* NiCu6Zn [P4/mmm], +1.5% biaxial strain in the (001) plane, other dimensions held: GGA-PBEsol DOS within ~0.2 eV of EF 0.363 states/eV per atom, strain-induced change in total energy 4.789 meV/atom, mean in-plane stress σ∥ (positive = tensile) 4.771 GPa
* TaPd9Ga2 [I4/mmm], I4/mmm order with 67% unlike pairs: HSEsol theoretical energy gap 0.00 eV
* SrCoSn2Ge [I4mm]: RPA@r2SCAN formation energy -0.35 eV/atom
* HfZrSnO6 [P3m1]: r²SCAN volume 10.9 Å3/atom
* In3B2As5 [Imm2], +1.5% biaxial strain in the (100) plane: HSE06 theoretical energy gap 0.33 eV
* SiGe3N4O2 [P1], +1.5% biaxial strain in the (001) plane: r2SCAN+rVV10 average electron effective mass 0.36 m₀
* Pb2Sn2HgS5 [Cm]: r²SCAN (remark: doubtful) directionally averaged hole effective mass (harmonic mean) 0.648 m₀
* CoNi3Se4 [P-43m], -1.5% biaxial strain in the (110) plane: r²SCAN DOS within ~0.2 eV of EF 0.617 states/eV per atom, spin polarization near the Fermi level 48.32 %, largest local magnetic moment (spin contribution) 1.650 Bohr magnetons, orbital magnetic moment of the most magnetic element 0.064 Bohr magnetons, strain-induced change in total energy 2.329 meV/atom, mean in-plane stress σ∥ (positive = tensile) -1.347 GPa
* Cs3TaSe3Te [Cmc2_1]: HSE06 volume 43.9 Å3/atom
* NbAg2 [P6/mmm], +3.38% shear strain between [0001] and [1-100]: PBEsol+DMFT long-time d-shell moment in the paramagnet (maximum over sites) 0.136 Bohr magnetons, largest equal-time local magnetic moment of any d shell 1.802 Bohr magnetons, quasiparticle mass renormalization 1.153
* NiCdF6 [R-3], +2% uniaxial strain along [0001], other dimensions held: HSE06 mean nearest-neighbour distance 1.834 Å, distance from fluorine to the closest atom in its first coordination shell 1.774 Å, longest F–X distance (X = first-shell neighbor) 1.774 Å
* NbPt4SSe9 [P3m1]: rev-vdW-DF2 DOS within ~0.4 eV of EF 0.358 states/eV per atom